Task: estimate the vdW-DF3-opt2 result for Au3S3Sc3SeTe2 in Cm.
Answer: computed minimum direct band gap 0.365 eV

Task: estimate the r²SCAN result for intermetallic Ta3Ir2 in P4/mmm.
Answer: average volume per atom 16 A^3/atom

Q: What does r²SCAN give for intermetallic HfMgTi2Bi2 in I4mm?
A: The elastic constant C44 is 21.25 GPa, the polycrystalline Poisson's ratio ν (Hill average) is 0.321, the polycrystalline longitudinal sound velocity is 3.682 km/s, the S-wave velocity of the polycrystalline material is 1.892 km/s and the Debye temperature from elastic wave velocities is 223.6 K.

Task: estimate the PBEsol result for intermetallic GdGa2 in P6/mmm (under uniaxial strain of +3% in the [1-100] direction, other dimensions fixed).
Answer: mean nearest-neighbour distance 2.687 Å, shortest Ga–neighbor distance in the first coordination shell 2.446 Å and maximum first-shell Ga–neighbour separation r_max 2.472 Å

Q: What does r2SCAN+D3(BJ) give for C14H12Br4 in P-1 (at 1 GPa)?
A: The computed minimum direct band gap is 2.737 eV.

Task: estimate the HSE06 result for BrF6Na in R-3m (remark: doubtful).
Answer: m_e* 2.62 m_0

Q: What does MACE-MPA-0 (machine-learned potential) give for AsHfNiSi in P4/nmm?
A: The elastic constant C44 is 97.46 GPa, the polycrystalline Poisson's ratio ν (Hill average) is 0.281, the polycrystalline longitudinal sound velocity is 5.036 km/s, the S-wave velocity of the polycrystalline material is 2.781 km/s and the Debye temperature from elastic wave velocities is 369.1 K.

Task: estimate the r²SCAN result for intermetallic Ca5Au4Pb in P4/mmm.
Answer: formation enthalpy -0.8 eV/atom

Task: estimate the HSE06 result for BaFInSi in P4/nmm (remark: doubtful: it includes the strain energy of another functional's geometry).
Answer: formation enthalpy -1.6 eV/atom

Task: estimate the PBEsol result for intermetallic Co5NiCu in I4mm.
Answer: DOS within ~0.2 eV of E_F 1.034 states/eV per atom, spin polarization ratio near the Fermi energy -69.19 % and largest single-site spin moment (m_max) 1.672 μ_B

Q: What does PBEsol+DMFT give for intermetallic FePt3Pd12 in P4/mmm (at 10 GPa)?
A: The largest local d moment surviving at long times in the paramagnet is 3.054 μ_B and the instantaneous d-shell moment (maximum over sites) is 3.169 μ_B.

Task: estimate the HSE06 result for intermetallic NbIr2 in C2/m (lattice fixed to that of CrIr2).
Answer: computed VBM–CBM gap 0.0 eV

Q: What does SCAN give for barium lead oxide (Ba3PbO4) in Amm2?
A: The median photon energy of the optical transitions is 6.552 eV.

Q: What does BLYP give for intermetallic NbCoCu4 in F-43m?
A: The average volume per atom is 13 A^3/atom.

Q: What does HSE06 give for intermetallic Mn2FePtNi8 in Cm (+1.6% biaxial (100) strain at constant perpendicular cell length)?
A: The computed VBM–CBM gap is 0.0 eV.

Q: What does TPSSh give for Au2CdSeSiTe3 in P1?
A: The computed VBM–CBM gap is 1.2 eV.